First-principles data

a-In–Ga–Zn–O with cation ratio In:Ga:Zn = 2:1:3, In atom (with a share of the trapped electrons; neighbours O at 2.18, 2.24, 2.30 and 2.30 Å; nearest metal Zn at 3.05 Å; 1.75 Å from the defect) at an O vacancy (charge 0; the missing O was bonded to 2 In and 1 Zn; nearest metals In at 1.7 Å, In at 2.2 Å, Zn at 2.4 Å, In at 3.0 Å and In at 3.1 Å)
functional: r2SCAN ΔSCF
remark: not checked against measurements; a learned potential made the glass
core-level In 3d binding-energy shift (relative to its element's mean in the defect-free film): -0.32 eV

clean Ir(111) surface, band of the bend of CH bonded to two C and Ir (the 2nd highest in wavenumber of 5 such; one mode per cell) at the reacting site after the step RuCp2 → Ru(C5H5)* + C5H5*, cell area 1.0 nm²
functional: rev-vdW-DF2
remark: not checked against measurements; the product may have lower forms
infrared intensity (per cell, field normal to the surface): 0.0 km/mol

NiAl (space group Pm-3m), La on Ni's site, rich limits set by the pure elements or spontaneous vacancies, ignoring other compounds
functional: RPBE on r2SCAN geometries
remark: not checked against measurements; may not be converged with the cell's size
solution energy (Ni-rich, La from bulk La): 5.38 eV
solution energy (Al-rich, La from bulk La): 4.34 eV

surface-fluorinated monoclinic ZrO2(-111) (F coverage: 18.0 atoms/nm²), reaction Zr(CH3)2* + 2 F* → Zr vacancy + ZrF2(CH3)2(g) at a top Zr atom (originally bonded to 6 F; already out on the surface, 6.4 Å from its lattice site), surface: rebuilt, cell area: 1.33 nm²
functional: rev-vdW-DF2//r2SCAN+rVV10
remark: not checked against measurements; includes a rearrangement of the surface; the surface has many rebuilt forms, and lower ones may exist; the surface is metastable, as it has a lower form
desorption energy of the etch product: 1.57 eV

Nb2N (space group P-31m), Mn-on-Nb substitution, rich limits from the elemental reference phases or the onset of spontaneous vacancy formation, neglecting secondary compound phases
functional: optB86b-vdW on r2SCAN geometries
remark: not checked against measurements
solution energy (Nb-rich, Mn from bulk Mn): 1.68 eV
solution energy (N-rich, Mn from bulk Mn): 0.10 eV

reaction Si3H8* → SiH3SiHSiH3* + H* on Si-terminated PtSi(011) (axes b < a < c) precovered with 3.8 CH3 per nm², surface cell area 1.58 nm²
functional: r2SCAN+rVV10//rev-vdW-DF2
remark: the same calculation in rev-vdW-DF2 missed its lab check on clean surfaces' barriers
activation barrier from the adsorbed reactant: 0.18 eV
reverse activation barrier from the separately adsorbed products: 1.80 eV
energy of the transition state relative to the gas-phase reactant: -0.37 eV
energy of the transition state less that on the clean surface, both relative to the gas: 0.06 eV

wurtzite GaN co-doped with Be (16.7% of cation sites) and Ge (16.7% of cation sites), zero pressure, one Ga32Be8Ge8N48 SQS
functional: HSE06
remark: not checked against measurements
lattice constant a: 3.119 Å
lattice constant c: 5.068 Å

the gas-phase oxygen transfer Ir(hfac)(CO)2 + N2O → IrO(hfac)(CO)2 + N2, hfac: hexafluoroacetylacetonate
functional: PBE0-D3(BJ)//ωB97X-D3(BJ)
remark: the same calculation in ωB97M-V missed its lab check on activation energies; a far lower saddle may exist
transition-state enthalpy at 298 K (relative to the separated reactants, singlet path, step 1 of 2): 194.4 kJ/mol

wurtzite GaN (space group P63mc), Li on Ga's site next to interstitial Li, charge +1, spin 1, about Cs symmetry, nucleus: Ga with 4 N at 1.91 to 1.98 Å and 1 Li at 2.63 Å, 1.98 Å from the atom with the most spin, mean of 2 alike
functional: r2SCAN on HSE06 geometries
remark: the isotropic part lacks core polarization; in a test radical the isotropic part was over 25% off the all-electron value
isotropic ⁶⁹Ga hyperfine coupling a: -46.6 MHz
axial ⁶⁹Ga hyperfine coupling b (A∥ = a + 2b): 1.04 MHz

non-crystalline In-Zn oxide of metal composition In:Zn = 1:2, O atom (bonded to 2 In and 2 Zn; 3.08 Å from the defect) at interstitial H (charge -1; as H on metal; nearest metals Zn at 1.6 Å, In at 2.2 Å, Zn at 2.4 Å, Zn at 3.1 Å and In at 3.3 Å)
functional: r2SCAN
remark: such values missed their lab check; a learned potential made the glass; usually not the lowest form at this charge
quadrupole coupling C_Q of ¹⁷O: 0.95 MHz
field-gradient asymmetry η: 0.23

rocksalt MgO, Li-on-Mg substitution next to a Na-on-Mg substitution, charge 0, spin 1, about C2v symmetry, nucleus: Na with 6 O at 2.20 to 2.27 Å, part of the defect, 2.27 Å from the atom with the most spin
functional: DD-PBE0 on HSE06 geometries
remark: HSE06, which gave the structure, may spread the hole too far; the isotropic part lacks core polarization
isotropic ²³Na hyperfine coupling a: -2.70 MHz
axial ²³Na hyperfine coupling b (A∥ = a + 2b): -1.19 MHz

rutile GeO2 (P42/mnm) with Ta on 4.17% of the Ge sites (1.5×10²¹ cm⁻³), periodic array of neutral dopants, at the undoped r2SCAN lattice, no spin-orbit coupling
functional: HSE06 on r2SCAN geometries
remark: not checked against measurements
theoretical mean energy of the majority-spin Ta d level in the gap (above the valence band edge): 3.48 eV
theoretical bottom of the majority-spin Ta d level in the gap (above the valence band edge): 3.48 eV
theoretical top of the majority-spin Ta d level in the gap (above the valence band edge): 3.48 eV
filling of the majority-spin Ta d level in the gap: 100 %
share on Ta of the majority-spin Ta d level in the gap: 77 %

Si (space group Fd-3m), interstitial Pd at the 90° Shockley partial, Burgers vector 1/6⟨112⟩, line along ⟨110⟩, glide plane (111), core structure: glide set, with the single-period reconstruction, one defect per 15.4 Å of line
functional: r2SCAN
remark: this method missed its lab check; the clean core has a lower form, which was corrected for
binding energy to the dislocation (positive if they attract, Fermi level 0.08 eV above the valence band): 0.85 eV
binding energy to the dislocation (positive if they attract, Fermi level 0.59 eV above the valence band): 0.85 eV

non-crystalline Ga2O3, Ga atom (bonded to 4 O; 3.56 Å from the defect) at interstitial H (charge +1; as a hydroxyl; nearest metals Ga at 2.4 Å, Ga at 2.5 Å, Ga at 2.8 Å, Ga at 3.0 Å and Ga at 3.1 Å)
functional: HSE06 on r2SCAN geometries
remark: such values missed their lab check; a learned potential made the glass; includes a lasting rearrangement of the glass
quadrupole coupling C_Q of ⁷¹Ga: 22.7 MHz

amorphous In-Ga-Zn oxide (In:Ga:Zn = 3:1:2), In atom (bonded to 5 O and 1 H; to 6 O without the defect; 2.23 Å from the defect) at an O vacancy holding one H (charge -1; as H on metal; the missing O was bonded to 3 In and 1 Ga; nearest metals In at 2.0 Å, Ga at 2.1 Å, In at 2.2 Å, In at 2.2 Å and Zn at 3.3 Å)
functional: r2SCAN
remark: not checked against measurements; a learned potential made the glass; it may ionize in a larger cell; metals trap two of the electrons, and in HSE06 such forms are almost never as stable as charge +1; without the cell's charged background, about 0.2 eV higher per unit of positive charge; with the core hole its sign may differ
initial-state In 1s binding-energy shift (relative to its element's mean in the defect-free film): 0.18 eV
initial-state In 1s binding-energy shift (relative to the same atom without the defect): 0.33 eV

TS2 for the aqueous HO2⁻ oxidation of the Si-Si bond in the Si(SiH3)F2-SiH3 silicon cluster, 4 further explicit waters, etchant at 1 mol/L, multistep oxidation; at this point: Si-O forms, Si-Si breaks, O-O breaks and H transfer
functional: ωB97M-V/SMD//B3LYP-D4
Si-Si Wiberg bond order (bond to the leaving group): 0.64
intrinsic atomic orbital charge on the central Si: 1.35 e
intrinsic atomic orbital charge on the leaving Si: 0.25 e

Si0.5Ge0.5(100) with Si–OH and Ge–H on every dimer, alternating sides along the dimer row, surface Si atom (bonded to O and 2 Ge, and to C of the adsorbate; 1.3 Å below the adsorbate-free surface's top heavy atom) beside reacted C2H4 (inserted into a surface Ge-Si bond), adsorption density 0.82 nm⁻²
functional: HSE06 ΔSCF on r2SCAN+rVV10 geometries
remark: one random arrangement of the alloy; other products may be lower
core-level Si 2p3/2 binding energy (from the vacuum level of the adsorbate-free surface, calibrated to one measured line): 104.67 eV
core-level Si 2p3/2 binding-energy shift (relative to the substrate's own line): 0.94 eV

β-Si3N4(0001) with surface densities of 6.0 nm⁻² OH and 6.0 nm⁻² NH, following replacement of 4.0 nm⁻² OH with Br, reaction OH(surface) + HBr(g) → Br(surface) + H2O(g), 1.50 nm² surface cell
functional: rev-vdW-DF2//r2SCAN+rVV10
remark: not checked against measurements; the starting surface has a lower form
mean reaction energy (from zero up to this coverage): 0.30 eV
mean reaction energy (from 2.0 per nm² up to this coverage): 0.30 eV

single Ga adatom on 1L-WSe2
functional: rev-vdW-DF2
remark: the same calculation in r2SCAN+rVV10 missed its lab check on barriers
hopping diffusion barrier in the easiest direction: 0.129 eV

amorphous SiO2 bearing 4.1 OH groups per square nanometer, O atom (in C2H7O3Si; bonded to H and Si; donating an H bond to O) of the adsorbed product of the step O-Si(OMe)3* + H2O → O-Si(OH)(OMe)2* + MeOH (earlier: Si(OMe)4 binds at O-H and loses OMe as MeOH), adsorption density 0.69 nm⁻²
functional: HSE06 ΔSCF on r2SCAN+rVV10 geometries
remark: not checked against measurements; one small patch, and a learned potential made the glass; the surface is metastable, as it has a lower form; the product may have lower forms
core-level O 1s binding-energy shift (relative to O bonded to 2 H in gaseous H2O): -1.92 eV

amorphous GeSe, reaction Ge-Ge + H2 → Ge-H + H-Ge of one molecule with one Ge-Ge bond, mean over 3 typical bonds
functional: rev-vdW-DF2 on r2SCAN+rVV10 geometries
remark: barely checked against measurements; a learned potential made the glass; probably about 0.2 eV too low, to judge by coupled cluster on molecules; many such bonds gave no path; a higher saddle may lie on the way
activation barrier (from the molecule's lowest state beside the bond): 0.95 eV

the gas-phase protolysis W((CH3)3CN)2(N(CH3)2)2 + N2H4 → W((CH3)3CN)2(N(CH3)2)(NH2NH) + HN(CH3)2
functional: PBE0-D3(BJ)//ωB97X-D3(BJ)
remark: the same calculation in ωB97M-V missed its lab check on transition metals' reaction enthalpies
reaction enthalpy at 298 K: 3.5 kJ/mol

surface reaction Co(CH2CCH2)(CO)2_ads → Co(CH2CCH2)(CO)_ads + CO_ads over Co(0001)
functional: harmonic transition-state theory on r2SCAN+rVV10//rev-vdW-DF2
remark: the same calculation in rev-vdW-DF2 missed its lab check on barriers; its magnetic state may differ from rev-vdW-DF2's; the saddle has no imaginary mode on a rigid slab; an earlier saddle may be higher
log10 of the forward rate constant in s⁻¹ (200 °C): 12.4
log10 of the forward rate constant in s⁻¹ (300 °C): 12.5
log10 of the forward rate constant in s⁻¹ (400 °C): 12.6

wurtzite AlN, Ni-on-Al substitution, charge +1, spin 1, about C3v symmetry, nucleus: Al with 4 N at 1.88 to 1.90 Å, 3.14 Å from the atom with the most spin, mean of 6 alike
functional: HSE06
remark: may be spin-contaminated
net spin on the atom (in its Voronoi cell): 0.008 electrons
net p spin on the atom (in its PAW sphere): 0.002 electrons
net d spin on the atom (in its PAW sphere): 0.003 electrons

a-In–Ga–Zn–O with cation ratio In:Ga:Zn = 2:1:2, O atom (neighbours Ga at 1.84 Å (which has 4 O), Zn at 2.01 Å (4 O), Zn at 2.07 Å (4 O), In at 2.21 Å (6 O)), pristine, quenched model 6, 1 eV broadening, energies calibrated against the measured ZnO peak
functional: r2SCAN with a full core hole
remark: such values missed their lab check; a learned potential made the glass
onset of the O K-edge absorption (where the cross-section reaches 0.25 Mb): 532.88 eV
centroid of the O K-edge absorption (over 528 to 548 eV): 538.52 eV
peak energy of the O K-edge absorption (1st of 2 peaks): 535.0 eV
peak energy of the O K-edge absorption (2nd of 2 peaks): 537.9 eV

aqueous cleavage of the Si-H bond of SiH(NH2)2-H (a cluster model of hydrogen-rich nitride or polysilazane) by F⁻, extra explicit waters: 3, etchant: 1 M, mechanism: associative, path: alternative to the lowest found
functional: r2SCAN-D4/SMD//B3LYP-D4
remark: this method missed its lab check
Gibbs energy barrier at 25 °C (largest rise from the reactants or any minimum reached first): 76.0 kJ/mol

reaction of Si(OCH3)4 with HBr to form SiBr(OCH3)3 and CH3OH in the gas phase
functional: r2SCAN-D4//ωB97X-D3(BJ)
reaction enthalpy at 298 K: 16.5 kJ/mol

first transition state in the aqueous oxidation of the Si-Si bond of SiF3-SiH3 (a cluster model of silicon) by H2O2 with HCl, 3 further explicit waters, etchant at 1 mol/L, its parts already together, multistep oxidation; at this point: Si-O forms and H transfer
functional: ωB97M-V/SMD//B3LYP-D4
Si-Si Wiberg bond order (bond to the leaving group): 0.91
intrinsic atomic orbital charge on the central Si: 1.64 e
intrinsic atomic orbital charge on the leaving Si: 0.32 e
Si-O Wiberg bond order (forming bond): 0.37

low-density a-InGaZnO4 model with ρ = 5.24 g·cm⁻³, O atom (bonded to 2 Ga and 1 Zn; 2.50 Å from the defect) at interstitial H (charge -1; as a hydroxyl; nearest metals Zn at 2.5 Å, Zn at 2.6 Å, In at 2.8 Å, Ga at 2.9 Å and Zn at 3.1 Å)
functional: r2SCAN
remark: such values missed their lab check; a learned potential made the glass; the structure isn't a minimum in HSE06; metals trap two of the electrons, and in HSE06 such forms are almost never as stable as charge +1
quadrupole coupling C_Q of ¹⁷O: 5.23 MHz
field-gradient asymmetry η: 0.85

vacancy-compensated Gd-doped Pca2₁ Hf0.5Zr0.5O2, Gd on 12.5% of cation sites and vacancies on 3.12% of O sites, epitaxially strained to the (001) plane of the polar phase at 0% biaxial strain, in its own lowest-energy orientation, single Hf14Zr14Gd4O62 SQS
functional: LDA
remark: not checked against measurements
shortest edge of the pseudocubic cell: 5.044 Å
middle edge of the pseudocubic cell: 5.088 Å
longest edge of the pseudocubic cell: 5.206 Å

perovskite CaTiO3 with 1 Zn_Ti and 2 Ta_Ti substitutions in 8 formula units, most favorable arrangement found, P1 symmetry, no external stress
functional: r2SCAN+rVV10
remark: not checked against measurements
effective coordination number of Ti: 5.8
largest displacement of Ti from its ideal site: 0.12 Å
mean bond length of Zn: 2.067 Å
shortest bond of Zn: 2.046 Å
effective coordination number of Zn: 6
largest displacement of Zn from its ideal site: 0.01 Å

Ta substituting for Al at the Σ3 (111)[1-10] symmetric tilt grain boundary in IrAl with the CsCl structure, site of lowest segregation energy, one solute atom per 0.62 nm²
functional: r2SCAN
shortest Ta-Ir distance from the solute: 2.75 Å
shortest Ta-Al distance from the solute: 3.15 Å
Bader charge of the Ta solute: 1.68 e
Voronoi volume of the Ta solute: 17.4 Å³